Computed values

At the DFT-PBEsol level, As$_{\mathrm{S}}$ (site 1 of 6) in Hf2 S3 Se1 in P3m1, #156 (4.17% As) (remark: doubtful: the moment doesn't fit the electron count, so bands are partly filled on this k-mesh) shows a total magnetic moment per cell of 0.554 μ_B and a largest single-site spin moment (m$_{max}$) of 0.211 μ_B.
According to rev-vdW-DF2, In6 S3 Se2 Te1 in Cm, #8 has a hole conductivity effective mass (directional harmonic mean) of 0.121 m0.
At the PBEsol+SOC level, Mg$_{\mathrm{Nb}}$ in Ba3 Nb2 O9 Sr1 in P-3m1, #164 (1 in 4) shows a total magnetic moment per cell of 3 μ_B, a largest single-site spin moment (m$_{max}$) of 0.775 μ_B and a maximum absolute local orbital moment of 0.002 μ_B.
At the DFT-r2SCAN level, In$_{\mathrm{Mn}}$ in Cl6 Mn1 Sn1 Tl2 in R-3, #148 (1 in 4) (remark: not the ground state; doubtful: the moment doesn't fit the electron count, so bands are partly filled on this k-mesh) shows a total magnetic moment per cell of 15 μ_B and a largest single-site spin moment (m$_{max}$) of 4.523 μ_B.